DFT results

We ran HSE on tetragonal CoCuSn4 (P4/mmm, no. 123) and found that its volume is 20.5 Å3/atom.

When Cd4Br5Cl3 (Pm) is calculated with PET-OMAD-S+D3(BJ) (machine-learned potential), the volume is 25.6 Å3/atom.

When CaRhAl (P-62m) is calculated with PET-MAD-S 1.6 (machine-learned potential), the volume is 18.9 Å3/atom.

When hexagonal Ta2AlB (P63/mmc, no. 194) is calculated with GGA-PBEsol, the volume is 14.8 Å3/atom.